Calculated properties

Q: What does PBE0-D3(BJ)/SMD//B3LYP-D4 give for the silicon nitride wet-etch step in which aqueous H₃O⁺ breaks the Si-N bond of the model cluster Si(NH₂)₂(OH)-NH₂ by acid hydrolysis (3 additional explicit water molecules, 1 M etchant, associative mechanism) (remark: this method missed its lab check)?
A: The ΔG(separated reactants → adduct Int2) at 25 °C is -9.1 kJ/mol, the Gibbs free energy of the third intermediate (adduct) relative to the separated reactants at 25 °C is -85.9 kJ/mol and the ΔG(TS4) vs. separated reactants (Si–N cleavage, 25 °C) is -52.1 kJ/mol.

Task: estimate the r2SCAN-D4/SMD//B3LYP-D4 result for the aqueous reaction SiH₃-OH + HF (Si-O bond cleavage) (3 additional explicit water molecules, 1 M etchant, associative mechanism) (remark: this method missed its lab check).
Answer: ΔG(separated reactants → adduct Int2) at 25 °C 9.2 kJ/mol and Gibbs free energy change from the separated reactants to the product complex at 25 °C 13.6 kJ/mol

Q: What does ωB97M-V/SMD//B3LYP-D4 give for H₃PO₄ attack on a Si(OH)₃-OSiH₃ cluster representing SiO₂ with Si–O bond rupture in aqueous medium (6 additional explicit water molecules, 1 M etchant, associative mechanism) (remark: this method missed its lab check; a structure keeps a stray imaginary mode)?
A: The ΔG(separated reactants → adduct Int2) at 25 °C is 61.2 kJ/mol.

Task: estimate the ωB97M-V/C-PCM//B3LYP-D4 result for the aqueous cleavage of the Si-N bond of Si(NHSiH3)2F-NHSiH3 (a cluster model of silicon nitride) by HF with H3O⁺ (3 further explicit waters, etchant at 1 mol/L, its parts already together, associative path) (remark: this method missed its lab check).
Answer: ΔG(separated reactants → adduct Int2) at 25 °C -27.9 kJ/mol